{"compound": "Ar solute atom in the [001]-tilt Σ5 (210) symmetric grain boundary of bcc Mo", "system": "Γ = 1/0.89 atoms/nm²", "method": "r²SCAN", "remark": "only its sign was checked against measurements", "Rice-Wang change in work of separation per solute atom, solute at its most stable site on either fracture surface (negative if embrittling) [eV]": -6.51, "ΔW_sep (solute at its lowest-energy fracture-surface site) [J/m^2]": -1.17}
{"compound": "N at the fcc Cu Σ17(410)[001] symmetric tilt grain boundary", "system": "Γ = 1/0.79 atoms/nm²", "method": "RPBE", "remark": "only its sign in r2SCAN was checked against measurements", "Rice-Wang change in work of separation per solute atom, solute at its most stable site on either fracture surface (negative if embrittling) [eV]": -0.49}